First-principles data

r²SCAN predicts that Cd3SeTe2 (C2/c) has an average nearest-neighbor distance at the 6-coordinate Cd site of 2.999 Å.

GGA-PBEsol predicts that Cd5SnSTeSe4 (Cm) has an average nearest-neighbor distance at the 6-coordinate Cd site of 2.841 Å.

GGA-PBEsol gives ordered CdHf0.5Zr0.5N2 (P2/m) an average nearest-neighbor distance at the 6-coordinate Cd site of 2.447 Å.

r²SCAN gives Zn3Cd3Se5Te (C2/m) an average nearest-neighbor distance at the 6-coordinate Cd site of 2.840 Å.

HSE predicts that barium strontium cadmium oxide (Ba3Sr2CdO6) (C2) has an average nearest-neighbor distance at the 6-coordinate Cd site of 2.628 Å.

r²SCAN predicts that lead tin cadmium sulfide (PbSn2CdS4) (P2/m) has an average nearest-neighbor distance at the 6-coordinate Cd site of 2.820 Å.

GGA-PBEsol predicts that SnPbCd6Se6Te2 (Pm) has an average nearest-neighbor distance at the 6-coordinate Cd site of 2.870 Å.